formula	case	functional	remark	energy relative to the bulk rutile (P42/mnm) phase and free NH3 and H2O at 0 K [meV per cation]	bulk energy difference ΔE (parent crystal minus P42/mnm rutile) [meV per cation]
freestanding (001) film of orthorhombic TiO₂ (brookite, space group Pbca) with a thickness of 6 cation layers	planes indexed using lattice constants 9.2, 5.4, 5.1 Å, surface oxygen replaced by NH, 2 on each face of the 50 Å² cell	PBEsol on r2SCAN+rVV10 geometries	not checked against measurements; these methods wrongly put other TiO2 phases below rutile	374.2	-41.9